First-principles data

PBEsol on r2SCAN+rVV10 geometries predicts that a free-standing (110) film of 16 cation layers cut from rock salt (Fm-3m) GaN (bare) (remark: not checked against measurements; the film's outer layers changed phase) has an excess energy per surface area (mean of both faces, relative to the crystal) of 0.649 J/m², an energy relative to the bulk wurtzite (P63mc) phase of 937.0 meV per cation and a magnitude of the difference between its faces' vacuum levels of 0.00 eV.